{"formula": "a-HfO₂ (6.7 OH/nm²)", "case": "reaction O-H* + HfCpCl3 → O-HfCl3* + CpH (HfCpCl3 = trichloro(cyclopentadienyl)hafnium) at a full inhibitor layer of acetylacetone (enol) (bound by Hacac + OH* → C5H7O2* + H2O; 3.3 per nm²), less one molecule per cell,, in-plane cell area 1.19 nm², pressure of the gas 10 Pa", "xc": "transition-state theory on rev-vdW-DF2//r2SCAN+rVV10", "remark": "not checked against measurements; one patch of a glass that a learned potential made; with estimated vibrations", "log10 k_fwd (k_fwd in s⁻¹, adsorbed reactant) at 250 °C": -1.8}